Calculated properties

* zincblende gallium phosphide [F-43m, No. 216], (Va_Ga–N_P) defect complex, charge -3, atom: P with 3 Ga at 2.31 to 2.32 Å, 2.1 Å from the defect: r²SCAN ΔSCF (remark: such values missed their lab check, which had only other elements; one k-point can split like atoms by about 0.3 eV) core-level P 2p binding-energy shift (relative to the perfect crystal) -1.64 eV, initial-state part of the P 2p shift (relative to the perfect crystal) -1.65 eV, final-state (screening) part of the P 2p shift (relative to the perfect crystal) 0.01 eV
* zincblende indium phosphide [F-43m, No. 216], (Va_P–N_P) defect complex, charge +3, atom: P with 4 In at 2.53 to 2.61 Å, 4.1 Å from the defect: r²SCAN ΔSCF (remark: such values missed their lab check, which had only other elements; one k-point can split like atoms by about 0.3 eV) core-level P 2p binding-energy shift (relative to the perfect crystal) 0.81 eV, initial-state part of the P 2p shift (relative to the perfect crystal) 0.86 eV, final-state (screening) part of the P 2p shift (relative to the perfect crystal) -0.05 eV
* 2H-molybdenum disulfide, (P_S–Cl_S) defect complex, 2H polytype, at the measured lattice, charge 0, atom: P with 3 Mo at 2.43 Å, part of the defect: PBEsol ΔSCF on r²SCAN geometries (remark: such values missed their lab check, which had only other elements) core-level P 2p binding-energy shift (relative to P on S's site at charge -1) 0.45 eV
* disilicon dinitride oxide [Cmc2_1, No. 36], (P_Si–P_Si) defect complex, charge -2, atom: P with 1 O at 1.70 Å and 1 N at 1.83 Å, part of the defect: HSE06 ΔSCF on r²SCAN geometries (remark: such values missed their lab check, which had only other elements) core-level P 2p binding-energy shift (relative to P on Si's site at charge +1) -7.56 eV
* HfSiO4 [I41/amd], La on Hf's site next to P on Si's site, charge 0, atom: P with 4 O at 1.53 to 1.55 Å, part of the defect: PBEsol ΔSCF on r²SCAN geometries (remark: such values missed their lab check, which had only other elements) core-level P 2p binding-energy shift (relative to P on Si's site at charge +1) -0.47 eV